Calculations on Gd1 Zn2 (space group Fd-3m, #227) with WC yield a density of states N(E) averaged over approximately EF ± 0.2 eV of 0.594 states/eV per atom and a highest spin moment of any atom of 7.219 μ_B.
With DFT-r2SCAN, we obtain for C2 Cr2 Hf3 N3 (space group R3m, #160) a density of states N(E) averaged over approximately EF ± 0.2 eV of 0.349 states/eV per atom, a degree of spin polarisation around EF of 24.96 % and a highest spin moment of any atom of 2.398 μ_B.
Calculations on Eu2Zn7Al (space group P-4m2) with DFT-HSE06 (remark: doubtful) yield a density of states N(E) averaged over approximately EF ± 0.2 eV of 0.469 states/eV per atom and a degree of spin polarisation around EF of -1.44 %.
Calculations on Ga2AlN2P (space group P3m1) (at 15 GPa) with r2SCAN+rVV10 yield a density of states N(E) averaged over approximately EF ± 0.2 eV of 0.091 states/eV per atom.